DFT results

Within GGA-PBEsol, the band of the antisymmetric Mo-F stretch of F bonded to Mo (3 modes per cell) at the reacting site before the step O-MoF5* + H2O → O-MoF4(OH)* + HF (earlier: MoF6 binds at O-H and loses F as HF) on hydroxylated α-Al$_2$O$_3$(0001) (15.3 bridging OH/nm²) (cell area 1.4 nm²) is found to have a mean length of the bonds involved in the stretch of 1.886 angstrom.

The band of the Si-O stretch of OH bonded to Si (mixed with the bend of OH bonded to Si; motion of the slab's own bonds; 5 modes per cell) at the reacting site before the step O-H* + Hf(MeCp)2Me(OMe) → O-Hf(MeCp)2(OMe)* + CH4 on (101)-oriented alpha-cristobalite SiO$_2$ with 4.9 Q3 Si-OH surface sites per nm² (cell area 1.6 nm²) was studied in GGA-PBEsol, where its mean length of the bonds involved in the stretch equals 1.641 angstrom.